Simulation summary

crystal  symmetry  system  functional  remark  result
MgZrAl  -  (101̄0) slab, roughly 14 angstroms thick, using the ordered phase's crystallographic axes, outermost aluminum atoms replaced by silicon  PBEsol  -  mean distance to the nearest neighbour 2.789 Å; height between the outermost atoms 11.61 Å; distance from a replaced site to the nearest atom of the rest of the film 2.703 Å
GaAl₅  P6̄m2  -  MS0  doubtful: it includes the strain energy of another functional's geometry  formation energy 0.02 eV/atom
Sb₆Se₆TeS₂  Cm  -  LDA  doubtful: it includes the strain energy of another functional's geometry  energy of mixing from Sb2Se2Te and Sb2Se2S in the R3m structure 14.73 meV/atom
IrNiCu2  P4mm  (110) surface, 5.5 Å film  HSE06  -  work function 4.72 eV